Calculated properties

crystal, case, theory, remark, result
InGaZnO4 in the amorphous state, "Zn atom (bonded to 6 O; to 5 O without the defect; 3.24 Å from the defect) at an O vacancy (charge 0; the missing O was bonded to 1 In, 1 Ga and 2 Zn; nearest metals Ga at 1.7 Å, Zn at 1.8 Å, Zn at 2.3 Å, In at 2.4 Å and Zn at 3.2 Å)", r2SCAN, not checked against measurements; a learned potential made the glass; with the core hole its sign may differ, "initial-state contribution to the Zn 1s binding energy shift from the average over Zn atoms in the defect-free film -0.93 eV; Zn 1s binding energy shift in the initial-state approximation, relative to the same atom without the defect -0.39 eV"
gas-phase reaction Pt(CO)3(PMe3) → Pt(CO)3 + PMe3, -, CCSD(T)//PBE0-D3(BJ), not checked against measurements, enthalpy of bond dissociation at 298 K 108.6 kJ/mol
amorphous HfO2 surface bearing 6.7 OH groups per nm², "reaction O-H* + AsH3 → O-AsH2* + H2, cell footprint 1.19 nm², gas pressure set to 10 Pa", transition-state theory on rev-vdW-DF2//r²SCAN+rVV10, this method missed its lab check on sticking probabilities; a lower path may exist; one patch of a glass that a learned potential made; with estimated vibrations, "log10 of the net rate per site in s⁻¹ at 150 °C, ignoring competing reactions -20.4; log10 of the net rate per site in s⁻¹ at 250 °C, ignoring competing reactions -16.3; log10 of the net rate per site in s⁻¹ at 350 °C, ignoring competing reactions -13.5; log10 of the net rate per site in s⁻¹ at 450 °C, ignoring competing reactions -11.4"
H2(ads) → 2 H(ads) on Ru(10-15) with 11.8 preadsorbed O atoms per nm², supercell area of 1.35 nm², harmonic transition-state theory on RPBE//rev-vdW-DF2, "the search may have missed a lower arrangement of the layer; no saddle, and the path may rise further; the reactant is unbound in this method, so this means little", log10(k_f/s⁻¹) at 200 °C 12.1; log10(k_f/s⁻¹) at 300 °C 12.3; log10(k_f/s⁻¹) at 400 °C 12.3